First-principles data

With rev-vdW-DF2, we obtain for NiCp adsorbed on Al/Ni-terminated NiAl(110) precovered with 2.1 I per nm² (supercell area of 0.94 nm²) (remark: this method missed its lab check on clean surfaces) a formation energy relative to Ni(s), CH4(g) and H2(g) of 4.85 eV and a change in E_ads with respect to the pristine surface (positive = less strongly bound) of -0.11 eV.

With rev-vdW-DF2, we obtain for CH3CH2C adsorbed on Al-terminated Al3Ti(110) (remark: this method missed its lab check) an E_f (vs. CH4(g), H2(g)) of 2.42 eV.

With rev-vdW-DF2, we obtain for CH2CNC on CN/Ru(0001) at a precoverage of 3.9 CN/nm² (supercell area of 1.02 nm²) (remark: this method missed its lab check on clean surfaces; the layer rearranges into a higher form than its reference, and a lower one may exist) a formation energy E_f with respect to gaseous CH4, NH3 and H2 of 4.30 eV and a change in E_ads with respect to the pristine surface (positive = less strongly bound) of 0.57 eV.

With HSE06 (relaxed in HSE06), we obtain for a-InGaZnO (In:Ga:Zn = 2:2:1) with one O atom replaced by F (where the host O had bonds of 1.79 Å to Ga and 2.10 and 2.12 Å to In, Fermi level at the bottom of the conduction band, with respect to 1/2 F2 and 1/2 O2) (remark: a learned potential made the glass; not checked against measurements; one site in one model) an E_form, charge state +1 of -0.52 eV and an E_form, charge state -1 of 0.62 eV.

Calculations on adsorbed CHCH(C)O on Rh(211) with RPBE//rev-vdW-DF2 (remark: the same calculation in rev-vdW-DF2 missed its lab check) yield a formation energy E_f with respect to gaseous CH4, H2O and H2 of 5.36 eV.

Calculations on interstitial oxygen in amorphous InGaZnO4 (at a site where it rests at charge 0 as a peroxide ion, with O bonded to In at 2.15 Å, Ga at 2.20 Å, In at 2.30 Å, and O bonded to Ga at 1.95 Å, Zn at 2.13 Å, Fermi level at the conduction band minimum, against ½O2) with DD-PBE0 (remark: a learned potential made the glass; not checked against measurements, and a related check on crystals missed; a single hole may be bound too weakly; one site in one model; includes a lasting rearrangement of the glass) yield an E_form, charge state -1 of 0.59 eV.

With r2SCAN+rVV10//rev-vdW-DF2, we obtain for Co(CH3C(O)CHC(CH2)O)(acac)2 adsorbed on Si-terminated CoSi2(111) (acac: acetylacetonate) (remark: the same calculation in rev-vdW-DF2 missed its lab check; some starts fell apart, so it may be short-lived) a formation energy relative to Co(s), CH4(g), H2O(g) and H2(g) of 15.87 eV.

Calculations on Ti(cyclo[CCHCHCHCH])(CH3)2Cp adsorbed on Si-terminated TiSi(210) (axes b < c < a) with optB88-vdW//rev-vdW-DF2 (remark: the same calculation in rev-vdW-DF2 missed its lab check) yield a formation energy relative to Ti(s), CH4(g) and H2(g) of 9.95 eV.

With r2SCAN+rVV10//rev-vdW-DF2, we obtain for cyclo[CH2CH2CH2CHCH2CH2CHCH]* on Al-terminated θ-CuAl2(001) (remark: the same calculation in rev-vdW-DF2 missed its lab check) an E_f (vs. CH4(g), H2(g)) of 7.15 eV.

Calculations on CCC on Si-terminated tetragonal MoSi2(112) with RPBE//rev-vdW-DF2 (remark: the same calculation in rev-vdW-DF2 missed its lab check; the surface itself rearranges) yield an E_f (vs. CH4(g), H2(g)) of 6.04 eV.

Calculations on a-InGaZnO (In:Ga:Zn = 5:1:6) with one O atom replaced by F (original O coordination: 1 Ga at 1.90 Å, 2 Zn at 1.97 and 2.12 Å, 1 In at 2.11 Å, electron chemical potential at the CBM, referred to half a molecule each of F2 and O2) with DD-PBE0 (remark: a learned potential made the glass; not checked against measurements; one site in one model) yield an E_form, charge state +1 of -0.98 eV.

Calculations on SiCl2I on Si-terminated tetragonal WSi2(112) with rev-vdW-DF2 (remark: this method missed its lab check) yield an energy of formation from HCl(g), SiH4(g), HI(g) and H2(g) of -3.56 eV.